ordered Hf0.2Zr0.8N (space group I4/m) by WC => DOS within ~0.2 eV of E_F 0.348 states/eV per atom
RuNi3Ge4 (space group Pm) by PBEsol => V/N 14 Å^3/atom